Simulation summary

r2SCAN-D4/SMD//B3LYP-D4 predicts that the aqueous cleavage of the Si-O bond of Si(OH)3-OSi(OH)3 (a cluster model of SiO2) by water (3 further explicit waters, in pure water, associative path) (remark: this method missed its lab check) has a Gibbs energy barrier at 25 °C (largest rise from the reactants or any minimum reached first) of 75.2 kJ/mol and a log10 of the Eyring rate per bond in s⁻¹ (25 °C, in pure water) of -0.4.
DFT-HSE06 gives a Va_C-Va_Si pair in 4H-silicon carbide in P6_3mc, no. 186 (4H polytype, charge -3, spin 1/2, on the hexagonal site of C and the quasi-cubic site of Si, about Cs symmetry, nucleus: C with 4 Si at 1.88 to 1.90 Å, 1.9 Å from the atom with the most spin, mean of 2 alike) an isotropic ¹³C hyperfine coupling a of 14.3 MHz, an axial ¹³C hyperfine coupling b (A∥ = a + 2b) of 3.27 MHz, a net spin on the atom (in its Voronoi cell) of 0.036 electrons, a net s spin on the atom (in its PAW sphere) of 0.002 electrons and a net p spin on the atom (in its PAW sphere) of 0.013 electrons.
ωB97M-V/SMD//B3LYP-D4 predicts that Si–C bond cleavage in the SiC or SiCO cluster model Si(CH2SiH3)F2-CH2SiH3 by HF2⁻ in aqueous solution (3 further explicit waters, etchant at 1 mol/L, associative path) (remark: this method missed its lab check; the change with temperature is unreliable) has a Gibbs energy barrier at 80 °C (largest rise from the reactants or any minimum reached first) of 147.4 kJ/mol and a log10 of the Eyring rate per bond in s⁻¹ (80 °C, 1 mol/L of etchant) of -8.9.
PBEsol at r2SCAN's lattice predicts that a H_i-O_i pair in monoclinic hafnia in P2_1/c, no. 14 (charge -1, C1 symmetry, local vibrational mode: the 2nd highest of 3, a bend or wag of H across its bond to O) has a harmonic wavenumber of 989 cm-1.
HSE06 on r2SCAN geometries predicts that an O atom (bonded to 3 Ga at 1.80 to 1.99 Å) in amorphous InGaZnO4 cooled from the melt at 270 K/ps (defect-free, quenched sample 4) (remark: such values missed their lab check; a learned potential made the glass) has a quadrupole coupling C_Q of ¹⁷O of 4.62 MHz.
DFT-r2SCAN predicts that polar orthorhombic (Pca21) Hf0.5Zr0.5O2 with Sc on 6.25% of the cation sites and compensating vacancies on 1.56% of the O sites (stress-free, one quasi-random Hf15Zr15Sc2O63 cell, uniform polarization reversal with the polar and spacer layers swapping roles) (remark: not checked against measurements) has an energy of the reversed state relative to the start, with the dopants left in place of 12.8 meV per formula unit and a spontaneous polarization (half the charge switched along c) of 48.1 μC/cm².
scalar-relativistic r2SCAN gives the Na–Pt pair (neutral atoms, isolated) (lowest electronic state found, the interaction energy over the bare nuclei's repulsion) (remark: not checked against measurements; lacks spin-orbit coupling, which matters here) a screening function (1.5 Å apart) of 0.00111, a screening function (1.6 Å apart) of 0.000694, a screening function (1.8 Å apart) of 0.000186, a screening function (2 Å apart) of -0.000118 and a screening function (2.2 Å apart) of -0.000339.
harmonic transition-state theory on rev-vdW-DF2 gives the reaction SiH2Cl2* → SiHCl2* + H* on Si-terminated TiSi(210) (axes b < c < a) (remark: this method missed its lab check on barriers; it probably has a faster way to split) a log10 of the forward rate constant in s⁻¹ (200 °C) of 13.0, a log10 of the forward rate constant in s⁻¹ (300 °C) of 13.1, a log10 of the forward rate constant in s⁻¹ (400 °C) of 13.1, a log10 of the backward rate constant in s⁻¹ (300 °C, per site at unit coverages) of 11.2 and a log10 of the reaction probability per collision from the gas (300 °C) of 0.0.
rev-vdW-DF2 predicts that the reaction Ru(EtCp)(dmpd)* → Ru(cyclo[C(CHCH3)CHCHCHCH])(dmpd)* + H* on Ru(0001) precovered with 1.3 dmpd per nm² (1.59 nm² cell, dmpd: 2,4-dimethylpentadienyl) has a C-H distance in the transition state (breaking bond) of 1.42 Å, a magnitude of the transition state's imaginary frequency (rigid slab) of 791 cm-1, a net Bader charge on the adsorbate in the transition state of -0.23 e and a zero-point correction to the forward barrier of -0.18 eV.
DFT-PBEsol predicts that Sr-doped m-Hf0.5Zr0.5O2 (P21/c), 3.12 cat% Sr, with 1.56% compensating O vacancies (clamped to the polar phase's (111) plane at -1% biaxial strain, in its own lowest orientation, one quasi-random Zr16Hf15SrO63 cell) (remark: not checked against measurements; the monoclinic phase is strongly distorted) has a shortest edge of the pseudocubic cell of 5.066 Å, a middle edge of the pseudocubic cell of 5.164 Å and a longest edge of the pseudocubic cell of 5.375 Å.
transition-state theory on ωB97M-V//r2SCAN+rVV10 predicts that acetylacetone (enol) adsorbed on a-Ta2O5 (4.7 OH/nm²) (1.27 nm² cell) (remark: not checked against measurements; one patch of a glass that a learned potential made; the slab has a lower form) has a Arrhenius activation energy of molecular desorption (250 °C) of 1.34 eV, a log10 of the rate constant of molecular desorption in s⁻¹ (150 °C) of 3.0, a log10 of the rate constant of molecular desorption in s⁻¹ (250 °C) of 6.1, a log10 of the rate constant of molecular desorption in s⁻¹ (350 °C) of 8.2 and a log10 of the rate constant of molecular desorption in s⁻¹ (450 °C) of 9.6.
ωB97M-V//ωB97X-D3(BJ) predicts that the gas-phase oxidative addition WCp2 + SiH4 → WH(SiH3)Cp2 (remark: this method missed its lab check on activation energies; part of the path wasn't followed, so the barrier may be higher; strong spin-orbit coupling is left out) has a transition-state enthalpy at 298 K (relative to the separated reactants, triplet path) of 43.0 kJ/mol.
RPBE//rev-vdW-DF2 gives I adlayer on the Co(0001) surface (0.85 nm² cell) (remark: not checked against measurements) a mean formation energy per adsorbate (1.2 per nm², against I2(g)) of -1.57 eV, a mean formation energy per adsorbate (2.4 per nm², against I2(g)) of -1.53 eV, a mean formation energy per adsorbate (3.5 per nm², against I2(g)) of -1.53 eV, a mean formation energy per adsorbate (4.7 per nm², against I2(g)) of -1.52 eV, a mean formation energy per adsorbate (5.9 per nm², against I2(g)) of -1.28 eV and a mean formation energy per adsorbate (7.1 per nm², against I2(g)) of -1.04 eV.
one-shot HSE06 on r2SCAN+rVV10 orbitals and geometries predicts that a free-standing (100) film of 6 cation layers cut from monoclinic (P21/c) ZrO2 (with 2 H2O taken up on each face per 28 Å² cell) (remark: this method missed its lab check; sensitive to the arrangement of H; the k-mesh can miss a band edge) has an ionisation energy (from the bulk band edge, mean of both faces) of 7.52 eV.
PBE0-D3(BJ) gives gaseous HfCl3 a dipole moment of 0.00 D, a HOMO energy of -6.13 eV, a theoretical HOMO-LUMO gap of 3.63 eV, a zero-point energy of 8.3 kJ/mol, a standard entropy at 298 K of 347 J/(mol K) and a harmonic wavenumber of the strongest infrared band of 393 cm-1.
r2SCAN+rVV10 predicts that a surface In atom (bonded to 5 O, and to O of the adsorbate; 1.3 Å below the adsorbate-free surface's top heavy atom; one of 2 alike) beside reacted MoO2Cl2 (split into ClMoO2 (on In and O) and Cl (on In)) on pristine bixbyite-type In2O3(111) (coverage 0.56 per nm²) (remark: other products may be lower) has a shortest bond length In-O of 2.10 Å, a longest bond length In-O of 2.23 Å and a bond length In-O (to the adsorbate) of 2.31 Å.
HSE06 on r2SCAN geometries predicts that an O atom (bonded to 3 In and 1 Zn; 3.20 Å from the defect) at interstitial H (charge -1; as a hydroxyl; nearest metals In at 2.4 Å, In at 2.4 Å, In at 2.5 Å, In at 2.9 Å and Ga at 3.0 Å) in non-crystalline In–Ga–Zn oxide with [In]:[Ga]:[Zn] = 4:1:1 (remark: such values missed their lab check; a learned potential made the glass; metals trap two of the electrons, and in HSE06 such forms are almost never as stable as charge +1; includes a lasting rearrangement of the glass) has a quadrupole coupling C_Q of ¹⁷O of 2.26 MHz.
r2SCAN ΔSCF on r2SCAN+rVV10 geometries predicts that an N atom (in C16H41HfN4; bonded to 2 C and Hf; N-C 1.46 Å, N-Hf 2.01 Å) of reacted Hf(NEt2)4 (turned into C16H41HfN4 (with H from the slab, on O)) on a-SiO2 (4.1 OH/nm²) (coverage 0.34 per nm²) (remark: its lab check passed, but had no case like this; one small patch, and a learned potential made the glass; the surface is metastable, as it has a lower form; other products may be lower) has a core-level N 1s binding energy (from the vacuum level of the adsorbate-free surface, calibrated to one measured line) of 402.86 eV.
optB88-vdW//rev-vdW-DF2 gives the surface reaction CH3CH2OH_ads → CH2CH2OH_ads + H_ads on Mo(110) with 5.3 × 10¹⁴ cm⁻² of preadsorbed Br (1.12 nm² cell) (remark: the same calculation in rev-vdW-DF2 missed its lab check on clean surfaces' barriers) an energy of the transition state less that on the clean surface, both relative to the gas of 0.48 eV.
PBEsol on rescaled r2SCAN geometries (VASP) gives substitutional Zn on the Al site at the (111) intrinsic stacking fault in aluminium phosphide in F-43m, no. 216 (charge -1) (remark: not checked against measurements; uncertain by about 0.005 eV from the potential step across the fault) a segregation energy (on the site nearest the fault plane, negative if bound, from the side of the polar fault on which the guest's energy is lower) of 0.036 eV and a segregation energy (on the lowest site near the fault, negative if bound, from the side of the polar fault on which the guest's energy is lower) of -0.003 eV.
DFT-PBEsol predicts that Ni on Mo's site in α-MoSi2 in I4/mmm (remark: not checked against measurements) has a change in formation energy at a hydrostatic volume change of -1.5% of -49 meV, a change in formation energy at a hydrostatic volume change of +1.5% of 42 meV, a change in formation energy at -2% biaxial strain in the (001) plane of -115 meV, a change in formation energy at +2% biaxial strain in the (001) plane of 14 meV, a change in formation energy at -1% strain under uniaxial stress along [100] of -19 meV and a change in formation energy at +1% strain under uniaxial stress along [100] of 5 meV.
LAK on r2SCAN geometries gives an In atom (bonded to 6 O; 3.92 Å from the defect) at an O vacancy (charge 0; the missing O was bonded to 2 In, 1 Ga and 1 Zn; nearest metals In at 1.5 Å, In at 1.7 Å, Ga at 2.3 Å, Zn at 2.9 Å and Ga at 3.4 Å) in non-crystalline In–Ga–Zn oxide with [In]:[Ga]:[Zn] = 3:1:2 (remark: such values missed their lab check, which had only other elements; a learned potential made the glass; includes a lasting rearrangement of the glass) a quadrupole coupling C_Q of ¹¹⁵In of 244 MHz.
LAK on r2SCAN geometries predicts that an In atom (bonded to 6 O; to 5 O without the defect; 3.95 Å from the defect) at an O vacancy holding one H (charge +1; as H on metal; the missing O was bonded to 4 In; nearest metals In at 2.2 Å, In at 2.3 Å, In at 2.5 Å, In at 2.7 Å and Zn at 2.9 Å) in amorphous In-Zn oxide (In:Zn = 5:1) (remark: such values missed their lab check, which had only other elements; a learned potential made the glass) has a quadrupole coupling C_Q of ¹¹⁵In of 249 MHz.
r2SCAN+rVV10 gives the band of the umbrella of CH3 bonded to Si (2 modes per cell) at the reacting site after the step O-H* + SiMe2(NMe2)2 → O-SiMe2(NMe2)* + HNMe2 on hydroxylated α-Al2O3(0001) surface with 15.3 bridging OH groups per nm² (1.4 nm² cell) (remark: such values missed their lab check in r2SCAN+rVV10; the product may have lower forms) a harmonic wavenumber of the band's lowest mode of 1243 cm-1, a harmonic wavenumber of the band's highest mode of 1252 cm-1, a harmonic wavenumber (as seen by a field normal to the surface) of 1251 cm-1 and a harmonic wavenumber (as seen by a field parallel to the surface) of 1246 cm-1.